* a-SnO2-Al2O3-SiO2-Ga2O3 (molar ratio 61.8:14.5:17:6.7): r2SCAN with HSE06's shift (remark: a learned potential made the glass) calculated Eg (Tauc) 3.03 eV, refractive index at 633 nm 1.892
* amorphous Si55B24Ti21 oxide: r2SCAN with HSE06's shift (remark: a learned potential made the glass) calculated Eg (Tauc) 5.01 eV, refractive index at 633 nm 1.606
* a-SiAlOxNy (Si:Al = 67:33, O:N = 62:38): r2SCAN with HSE06's shift (remark: a learned potential made the glass) calculated Eg (Tauc) 5.36 eV, refractive index at 633 nm 1.739
* amorphous Al53Ti47 oxide: r2SCAN with HSE06's shift (remark: a learned potential made the glass) calculated Eg (Tauc) 4.20 eV, refractive index at 633 nm 2.041
* a-Ge0.14As0.07Se0.23S0.56: r2SCAN with HSE06's shift (remark: a learned potential made the glass; this method failed a lab check: Tauc gap, between like materials) calculated Eg (Tauc) 2.14 eV
* a-Ge0.27Si0.12As0.29Te0.32: r2SCAN with HSE06's shift (remark: a learned potential made the glass; this method failed a lab check: Tauc gap, between like materials) calculated Eg (Tauc) 0.593 eV
* a-Bi0.58Nb0.35Ti0.07O1.885: r2SCAN with HSE06's shift (remark: a learned potential made the glass) calculated Eg (Tauc) 3.77 eV, refractive index at 633 nm 2.302
* a-Ge0.15Te0.5S0.35: r2SCAN with HSE06's shift (remark: a learned potential made the glass; this method failed a lab check: Tauc gap, between like materials) calculated Eg (Tauc) 0.825 eV
* amorphous Sb40Ge6Te54: r2SCAN with HSE06's shift (remark: a learned potential made the glass; this method failed a lab check: Tauc gap, between like materials) calculated Eg (Tauc) 0.744 eV
* amorphous Sb51Ge13Se36: r2SCAN with HSE06's shift (remark: a learned potential made the glass; this method failed a lab check: Tauc gap, between like materials) calculated Eg (Tauc) 0.622 eV
* amorphous Zr68Al17Si15 oxide: r2SCAN with HSE06's shift (remark: a learned potential made the glass) calculated Eg (Tauc) 5.23 eV, refractive index at 633 nm 2.042
* amorphous Al34Hf33Si33 oxynitride with 6% N: r2SCAN with HSE06's shift (remark: a learned potential made the glass) calculated Eg (Tauc) 5.49 eV, refractive index at 633 nm 1.807